First-principles data

At the HSE06 ΔSCF on r2SCAN+rVV10 geometries level, a C atom (bonded to H, C and N; one of 2 alike) of intact adsorbed 1,3-dimethylimidazol-2-ylidene on a-SiO2 with CH3 bonded to surface Si at 4.1 groups/nm² (surface coverage 0.69 nm⁻²) (remark: its lab check passed, but had no case like this; one small patch, and a learned potential made the glass) shows a core-level C 1s binding energy (from the vacuum level of the adsorbate-free surface, calibrated to one measured line) of 291.47 eV.